CuAu-I ordered InGaAs2 (under uniaxial strain of +3% in the [001] direction) was studied in LDA (VWN), where its calculated band gap equals 0.0 eV. As measured, unstrained Ga0.5In0.5As (alloy, F-43m) has a band gap of 0.75 eV.
Ti6Ga2C (space group P-62m) was studied in MACE-MPA-0 (machine-learned potential), where its bulk modulus equals 123 GPa.
Within PET-OMAD-S (machine-learned potential), HfNb2Mo5 (space group I4/mmm) is found to have a formation energy of -0.1 eV/atom.
Within DFT-PBEsol, CsKLi2Te2 (space group P4mm) is found to have an elastic Debye temperature of 164.5 K.
Within WC, ZrTi2N3 (space group P4/nmm) is found to have a calculated band gap of 0.0 eV.
Ag2CuSn (space group P4/mmm) was studied in PET-OMat-S (machine-learned potential), where its volume equals 18 Å³/atom.
Ti4ZnAlN2 (space group P-6m2) was studied in DFT-r2SCAN, where its resistivity at 300 K equals 44 μΩ cm.
Within HSE06+D3(BJ), H3F2 (space group P1) (remark: without LO-TO splitting) is found to have a highest zone-center phonon of 4367 cm-1.